crystal & symmetry & case & method & remark & result \\
\hline
W$_4$SrO$_{12}$ & No. 229 & neutral H in an interstitial position ($\mathrm{H_{i}}$), 34-atom cell, from the pure elements & HSE06 & doubtful: it includes the strain energy of another functional's geometry & formation energy 3.8 eV \\
Mg2Pb3Se3TeS & Imm2 & - & r2SCAN & - & strong-absorption onset (α = 10 μm⁻¹) 1.975 eV; R(589 nm) 42.87 %; n at 589 nm 4.677; imaginary refractive index (589 nm) 0.719; n at 193 nm 1.409; imaginary refractive index (193 nm) 1.656 \\